Calculated properties

Compound; Case; Functional; Defect formation energy at the valence band maximum (q = +1) [eV]
2H delafossite AgCoO2; interstitial Li, at the allowed chemical potentials that minimize its formation energy; r²SCAN with HSE06 band edges; 0.89